Calculated properties

r²SCAN+U+rVV10 predicts that MnTiF₆·6H₂O (space group R3̄) has a 11 component of the elastic stiffness tensor in Voigt notation of 18.6 GPa, a 12 component of the elastic stiffness tensor in Voigt notation of 7.6 GPa, a 13 component of the elastic stiffness tensor in Voigt notation of -3.5 GPa, a 33 component of the elastic stiffness tensor in Voigt notation of 31.0 GPa, a 44 component of the elastic stiffness tensor in Voigt notation of 7.8 GPa and a 14 component of the elastic stiffness tensor in Voigt notation of -2.5 GPa.
r²SCAN+rVV10 gives vanadium(IV) selenide (VSe₂) (space group R3̄m) a magnetic moment per atom of 0.4 μB per atom.